When tetragonal SrCaHf2O6 [I-42m] ((001)-plane biaxial strain: -1.2%) is calculated with PET-MAD-S 1.6 (machine-learned potential), the energy relative to the unstrained cell is 3.862 meV/atom and the mean in-plane stress, positive in tension is -3.952 GPa.
When half-Heusler ZrCoBi is calculated with GGA-PBE, the static dielectric constant is 30.6.
We ran rVV10 on orthorhombic SnGeSe2 [Pmc2_1] (ε = -4.5% along [100], all other strain components zero) and found that its mean distance to the nearest neighbour is 2.644 Å, its shortest distance from Se to its first shell of neighbours is 2.591 Å and its longest distance from Se to its first shell of neighbours is 2.919 Å.
We ran PBE+D3(BJ) on AuBr [P42/ncm] (+0.8% biaxial strain in the (001) plane) and found that its strain normal to the (001) plane is -1.027 %.
When Sr2ZrTiO6 [Pmm2] is calculated with GGA-PBEsol (remark: doubtful), the mean electron effective mass is 0.96 m_e.
We ran MACE-MPA-0 (machine-learned potential) on rhombohedral Ta2Nb2C3Si [R3m] (ε_[0001] = +0.75%, uniaxial) and found that its energy relative to the unstrained cell is 0.437 meV/atom and its uniaxial stress, positive in tension is 1.511 GPa.
We ran MACE-MPA-0 (machine-learned potential) on tetragonal KYTi2O6 [P4/mmm] and found that its bulk modulus is 182 GPa.
When orthorhombic WP [Pnma] (keeping the FeP lattice) is calculated with LDA (VWN), the density of states within about 0.2 eV of the Fermi level is 0.316 states/eV per atom.
When tetragonal Pb3Zr2SnO9 [P4mm] is calculated with GGA-PBE (remark: doubtful: it includes the strain energy of another functional's geometry), the formation energy is -2.05 eV/atom.
We ran LDA on monoclinic CuAsCl4 [C2/m] (remark: doubtful: the gap is so narrow that the bands may be inverted) and found that its hole mass (harmonic mean over directions) is 1.602 m_e.
When Pb2TiSnO6 [P4/mmm] is calculated with MACE-MPA-0 (machine-learned potential) (remark: without LO-TO splitting), the highest zone-center phonon frequency is 704 cm-1.
We ran PBE+U on rhombohedral Eu2Fe15Al2C3 [R-3m] and found that its volume is 12.6 Å³/atom.